| formula | symmetry | theory | onset of direct absorption at 1 per μm [eV] | theoretical onset above band gap [eV] | onset of direct absorption at 10 per μm [eV] | direct absorption at 589 nm [per μm] | efficiency of an ideal solar cell 0.5 μm thick by direct absorption [%] |
|---|---|---|---|---|---|---|---|
| CoFeP$_4$O$_{12}$ | C2/c | r2SCAN+U shifted to the HSE06 gap | 3.47 | 0.01 | 7.38 | 0.00 | 0.2 |
| CsNiIrF$_6$ | Imma | r2SCAN+U shifted to the HSE06 gap | 3.99 | 0.21 | 4.49 | 0.00 | 0.0 |